DFT results

## In2AlP2As (I-4m2)
GGA-PBEsol results
elastic Debye temperature: 313.4 K

## HfSi$_4$C$_5$ (I$\bar{4}$)
GGA-PBEsol results
elastic Debye temperature: 669.4 K

## YInN2 (R-3m)
GGA-PBEsol results
elastic Debye temperature: 483.7 K

## YAgSTe (Pmm2)
GGA-PBEsol results
elastic Debye temperature: 252.3 K

## silver copper sulfide (Cmcm)
DFT-LDA results
remark: doubtful: it relaxed to a cell whose proportions differ from the given one's by over 8%
elastic Debye temperature: 208.7 K

## CuAu-ordered Ga2PAs (P-4m2)
GGA-PBE results
elastic Debye temperature: 371.1 K

## In5N2As3 (C2)
PET-OMat-S+D3(BJ) (machine-learned potential) results
elastic Debye temperature: 268.7 K

## SnSiN$_2$O (Cc)
GGA-PBEsol results
elastic Debye temperature: 452.1 K